formula, space group, system, theory, result
Ge2 Ru1 Y5, "Pnma, No. 62", Ru-99 Moessbauer spectrometry, r²SCAN, Ru isomer shift relative to Ru metal 0.36 mm/s; quadrupole coupling eQV_zz at the Ru site 1.03 mm/s; EFG tensor eigenvalue Vzz for Ru 13.3 ×10²¹ V/m²; electric field gradient asymmetry η at the ruthenium nucleus 0.25
TlIBr2, R-3m, -, r²SCAN+rVV10, energy separation between the two highest valence bands 0.00 eV
F6 Hg1 Mg1 Ni1, "P-31c, No. 163", -, r²SCAN+U, ab-plane effective electron mass 0.58 m_0; electron mass parallel to the c-axis 0.56 m_0
Cu1 Fe1 Pt1 Rh1, "F-43m, No. 216", -, r²SCAN, R(450 nm) 63 %; R(550 nm) 67 %; R(633 nm) 64 %; R(650 nm) 65 %